{"formula": "XeF2/GaAs(110) adsorption system with a bare substrate", "case": "coverage 0.74 per nm², reacted: split into Xe (unbound), F (on Ga) and F (on As), 2 Xe-F bonds opened", "xc": "RPBE-D3//r2SCAN+rVV10", "remark": "the same calculation in r2SCAN+rVV10 missed its lab check", "reactive adsorption energy from the gas (negative if exothermic) [eV]": -4.63}
{"formula": "PH3 adsorption on GaN(0001) with Cl coverage of three quarters relative to the top Ga atoms", "case": "coverage 0.95 per nm², reacted: its P on 1 Ga, Cl came loose from the slab, and in the surface 6 Ga-Cl bonds opened and 2 Ga-Cl bonds formed", "xc": "ωB97M-V//r2SCAN+rVV10", "remark": "not checked against measurements; the slab has an unscreened polarization field; other products may be lower", "reactive adsorption energy from the gas (negative if exothermic) [eV]": -0.63}